DFT results

According to DFT (r2SCAN), the (001) surface of TiW2Au (space group P42/mmc) has a WF of 4.2 eV.
At the r2SCAN+rVV10 level, the (20-21) surface of BPt2 (space group P-3m1) shows a WF of 5.4 eV.
According to DFT (r2SCAN), the (01-12) surface of AlNiSi (space group R-3m) (treated as non-magnetic) has a WF of 4.8 eV.
At the DFT (r2SCAN) level, the (01-12) surface of MgN3Zr2 (space group P-3m1) shows a WF of 2.3 eV.
According to DFT (r2SCAN), the (11-23) surface of Al3BeZr2 (space group R-3m) has a WF of 4.0 eV.
According to DFT (r2SCAN), the (0001) surface of ditantalum carbide (space group R-3m) has a WF of 5.0 eV.
According to r2SCAN+rVV10, the (010) surface of Ba9Na2O4Sn3 (space group Cmmm) has a WF of 1.8 eV.
At the DFT (r2SCAN) level, the (110) surface of AlCrMn2 (space group Fm-3m) shows a WF of 4.6 eV.
At the DFT (r2SCAN) level, the (10-12) surface of manganese monogermanide (space group P6_3/mmc) shows a WF of 4.8 eV.
According to DFT (r2SCAN), the (01-18) surface of Ga2OTi2 (space group R-3m) has a WF of 3.8 eV.
At the r2SCAN+rVV10 level, the (110) surface of Sb3TeSe3 (space group I-43m) shows a WF of 4.1 eV.
At the DFT (r2SCAN) level, the (112) surface of Zr9S2 (space group I41/amd) shows a WF of 3.6 eV.
At the DFT (r2SCAN) level, the (101) surface of GeS4Y4 (space group C2/m) shows a WF of 3.7 eV.
At the DFT (r2SCAN) level, the (010) surface of Ac2GaNi2 (space group Immm) (treated as non-magnetic) shows a WF of 3.2 eV.
According to DFT (r2SCAN), the (001) surface of Fe9LaSi4 (space group I4/mcm) has a WF of 3.2 eV.
According to r2SCAN+rVV10, the (104) surface of CuMgZnTe3 (space group C2/m) has a WF of 5.2 eV.